Computed values

| Crystal | Theory | Remark | Result |
|---|---|---|---|
| TiSi2(010) [Cmcm] grown on tetragonal InGaAs2(100) [zincblende (110)] | r2SCAN+rVV10 | this method failed a lab check: work of separation | work of interfacial separation 1.81 J/m² |
| Fm-3m Pt(111) on Pnnm Pd2B(101), fit 4 | r2SCAN+rVV10 | - | work of interfacial separation 3.82 J/m²; shortest nearest-neighbour distance across the interface 2.05 Å; work function of Pt minus that of Pd2B 0.656 eV |
| trigonal MgBr2(0001) grown on cubic GaP(110), fit 3 | r2SCAN+rVV10 | - | work of interfacial separation 0.168 J/m²; shortest nearest-neighbour distance across the interface 3.57 Å; interface dipole -0.123 eV |
| α-Ge3N4(10-10) grown on monoclinic ZrO2(111) | r2SCAN+rVV10 | - | work of interfacial separation 1.59 J/m²; shortest nearest-neighbour distance across the interface 1.76 Å; interface dipole 0.618 eV |